We ran DFT-PBE on NbWMoSi6 (Fmm2) (+1.2% biaxial strain in the (001) plane) and found that its cell volume per atom is 14.3 A^3/atom.
When PbPdCo2O4 (P2/m) (-0.75% uniaxial strain along [010]) is calculated with PET-OMat-S (machine-learned potential), the cell volume per atom is 11.7 A^3/atom.